compound, space group, system, experiment, method, computed band gap [eV]
GeSi7, P3m1, in the SnSi7 lattice, -, HSE06, 1.05
Ag5FH4, R-3m, -, -, HSE06, 0.81
Ca2NH, P-3m1, -, -, WC+SOC, 1.64
CNTaV, P-6m2, -, -, HSE06, 0.00
CsKH2I4, I422, -, -, TPSSh, 4.66
CaMg3Se4, Cm, -2.4% uniaxial strain parallel to [010], -, r2SCAN, 3.16
Sc5AgSe8, F-43m, -, -, SCAN+rVV10, 1.48
Br4HfI2Rb2, C2/m, +2.4% uniaxial strain parallel to [010], -, SCAN, 3.09
Ag2Al2O3S, Pc, -, -, mBJ, 2.35
B2C2Mg, Pnnm, -, -, r2SCAN+D3(BJ)-ATM, 1.54
LaO9Sc5, Cm, "-2.4% [010] uniaxial strain, lateral dimensions fixed", -, TASK, 4.27
AlGaGeRb2Si, Cm, -, -, HSE06, 0.62
SrMg2P2O8, P-3, -, -, optB88-vdW, 4.82
CoNi2Ga, P4/mmm, -, -, r2SCAN, 0.00
mercuric telluride, F-43m, +1% equibiaxial strain in (110), unstrained HgTe (F-43m): band gap = 0.0 eV (300 K), vdW-DF3-opt2, 0.00
IrNiPt2Ta2Zn2, C222, -0.8% equibiaxial strain in (001), -, r2SCAN, 0.00